Computed values

amorphous InGaZnO<sub>4</sub> with a low mass density of 5.24 g cm⁻³, O atom (bonded to 2 In and 1 Ga; 3.72 Å from the defect) at interstitial H (charge -1; as H on metal; nearest metals In at 1.8 Å, In at 1.9 Å, Zn at 2.6 Å, Ga at 2.8 Å and In at 3.4 Å)
functional: HSE06 on r2SCAN geometries
remark: such values missed their lab check; a learned potential made the glass; usually not the lowest form at this charge; includes a lasting rearrangement of the glass
¹⁷O quadrupole coupling C_Q (eQV_zz/h): 5.66 MHz

amorphous SiO<sub>2</sub> with 4.1 OH/nm², (cyclopentadienyl)trimethoxohafnium adsorbed on a full inhibitor layer of (dimethylamino)trimethylsilane (bound by SiMe3(NMe2) + H* → SiC3H9* + C2H7N; 2.8 per nm²), less one molecule per cell,, 1.45 nm² supercell
functional: transition-state theory on rev-vdW-DF2//r2SCAN+rVV10
remark: not checked against measurements; one patch of a glass that a learned potential made; the slab has a lower form; with estimated vibrations
log10 of the first-order rate constant for molecular desorption in s⁻¹ at 150 °C: 12.5